{"compound": "Mg4Ag5Zn", "space_group": "P4/mmm", "system": "(110) surface, 9.2 Å film", "method": "vdW-DF-cx", "remark": "doubtful: it includes the strain energy of another functional's geometry", "surface formation energy [J/m^2]": 1.21}